Calculated properties

Compound	Space group	Case	Functional	Remark	Density of states within about 0.2 eV of the Fermi energy [states/eV per atom]
Ca3Pt4Ga2 (001) surface	C2/m	film thickness 16.9 Å	r2SCAN	doubtful	0.422
NbIr3	P63/mmc	(0001) surface, 8.9 Å film	TM	-	0.756
CaAg2Ga	R-3m	(10-10) surface, 5.2 Å film	r2SCAN	doubtful	0.491
Pd3AuSn	-	(001) film, about 9 Å thick (on the ordered crystal's own axes)	r2SCAN	-	0.445